Simulation summary

- Mo3VTe8 in No. 187, neutral Mo monovacancy (site 1 of 2), 36 atoms per supercell: rVV10 (remark: doubtful: the moment doesn't fit the electron count, so bands are partly filled on this k-mesh) total spin magnetic moment of the cell 2.558 μB, highest spin moment of any atom 1.012 μB
- Ti2V8GeSi5 in No. 1, neutral Ti-on-vanadium antisite (site 4 of 4), vs. pure elements, 32 atoms/cell: DFT-LDA (remark: doubtful: it includes the strain energy of another functional's geometry) formation energy -0.46 eV
- cubic WO3, Mn on the W site, 1 of 8 replaced: DFT-LDA (remark: doubtful) ΔE_sub 6.04 eV
- CaCuAl in No. 157, Zn on the Al site, 1 of 9 replaced: HSE mean density of states in a window of roughly ±0.4 eV centred on E_F 0.383 states/eV per atom
- Sn3Si7 in No. 44, N on the Si site (site 1 of 7), 1 of 21 replaced: r²SCAN a 3.967 Å, b 4.068 Å, c lattice constant 28.62 Å, avg. dopant–NN distance (4 neighbors) 2.017 Å, volume change per atom -4.110 %
- Ga5AlP5As in No. 1: r²SCAN a 3.872 Å, b 6.821 Å, c lattice constant 10.25 Å
- Y2STeSe in No. 8: r2SCAN+D3(BJ) calculated density 4.713 g/cm^3, ⟨d_NN⟩ 2.780 Å, a 7.225 Å, b 12.51 Å, c lattice constant 10.04 Å, conventional-cell β 104.0 degrees
- AsP5 in No. 8, nanosheet, thickness of 2 layers: HSE06+D3 computed bandgap energy 1.28 eV
- SrTl3 in Pm-3m: DFT-LDA mean density of states in a window of roughly ±0.2 eV centred on E_F 0.639 states/eV per atom, Fermi velocity averaged over the Fermi surface 8.137 10⁵ m/s
- TiTaRuAl5 in No. 123: r²SCAN a 3.808 Å, c lattice constant 8.418 Å, calculated density 6.321 g/cm^3, ⟨d_NN⟩ 2.693 Å, Ta–neighbour distance averaged over the 12 closest atoms 2.820 Å
- InClBr2 in C2, sheet, 2 layers: PET-OMAD-S+D3(BJ) (machine-learned potential) cleavage energy E_cl 0.29 J/m^2
- In2Te in No. 164, (0001) slab, 22.1 Å thin film: r²SCAN mean density of states in a window of roughly ±0.2 eV centred on E_F 0.297 states/eV per atom
- HfZrCSb in No. 186, neutral Hf monovacancy, vs. pure elements, 32 atoms/cell: GGA-PBEsol formation energy 4.28 eV
- Sr5N2S2 in No. 12: PET-OMAD-S (machine-learned potential) (remark: without LO-TO splitting) highest optical phonon frequency at Γ 380 cm⁻¹
- Pd8Ag in I4/mmm, (110) surface, 11.7 Å film: PBEsol+DMFT largest long-lived d-shell local moment in the paramagnetic state 0.129 μB, instantaneous d-shell moment (maximum over sites) 0.727 μB, quasiparticle mass enhancement 1.265
- Mn2Fe3Pd3Ni2 in No. 99, Pt on the Ni site (next to 4 Fe, 4 Mn and 4 Ni), x_Pt = 12.5%: GGA-PBEsol (remark: not the ground state) mean density of states in a window of roughly ±0.4 eV centred on E_F 0.884 states/eV per atom, degree of spin polarisation around E_F -45.88 %, total spin magnetic moment of the cell 72.97 μB, highest spin moment of any atom 3.721 μB
- Cu2GeSe2Te in No. 44: r²SCAN cell volume per atom 23.2 Å3/atom
- Fe5Ni6Ge, (001) film, about 10 Å thick (on the ordered crystal's own axes), with Mn for the outermost Fe: HSE mean density of states in a window of roughly ±0.2 eV centred on E_F 0.283 states/eV per atom, degree of spin polarisation around E_F -13.84 %, highest spin moment of any atom 4.287 μB
- WC-type NbN: r2SCAN+SOC mean density of states in a window of roughly ±0.4 eV centred on E_F 0.121 states/eV per atom
- IrRhZnSn in F-43m, (110) surface, 8.8 Å film: HSEsol mean density of states in a window of roughly ±0.2 eV centred on E_F 0.414 states/eV per atom
- NaLi2CrO4 in No. 121, neutral Cr monovacancy, 32 atoms per supercell: r2SCAN+rVV10 computed largest E_g near the Fermi energy 0.555 eV, computed E_gap (HOMO-LUMO) 0.000 eV
- CaBi2TiO6 in No. 146, Cd on the Bi site (3-fold site), 1 of 6 replaced: sX-LDA computed largest E_g near the Fermi energy 2.260 eV, computed E_gap (HOMO-LUMO) 1.025 eV, total spin magnetic moment of the cell 1 μB, highest spin moment of any atom 0.296 μB
- TiIr2 in No. 65, (0 1 0) slab, 11.8 Å thin film: vdW-DF electron work function 4.43 eV
- Bi3TaO7 in No. 20, Mo on the Ta site, 1 of 4 replaced: r2SCAN+D3(BJ) computed largest E_g near the Fermi energy 1.213 eV, computed E_gap (HOMO-LUMO) 0.565 eV
- La3Cr2N6 in No. 139, (1 0 1) slab, 11.2 Å thin film: vdW-DF mean density of states in a window of roughly ±0.2 eV centred on E_F 0.413 states/eV per atom, degree of spin polarisation around E_F 33.79 %
- Sc2HfGa in P4/mmm, (110) surface, 9.0 Å film: r2SCAN+SOC specific surface energy 1.39 J/m^2
- CuGa2AsSe2 in No. 36, (0 1 0) slab, 6.8 Å thin film: PBEsol+D3 electron affinity χ 4.12 eV
- TlNiGaF6 in No. 149: HSE cell volume per atom 16.5 Å3/atom
- Ta4N5 in No. 87, As on the N site (4-fold site), 1 of 20 replaced: GGA-PBEsol mean density of states in a window of roughly ±0.4 eV centred on E_F 0.277 states/eV per atom
- Ti4SnBiN2 in No. 187, (11-20) slab, 8.0 Å thin film: r2SCAN+SOC mean density of states in a window of roughly ±0.2 eV centred on E_F 0.594 states/eV per atom
- ZrTi2V2N5 in No. 166, S on the N site (next to 6 V), 1 of 20 replaced: GGA-PBEsol ΔE_sub 0.91 eV
- YWN3 in No. 12: SevenNet-0 (machine-learned potential) (remark: doubtful: it relaxed to a cell whose proportions differ from the given one's by over 8%) heat of formation -1.06 eV/atom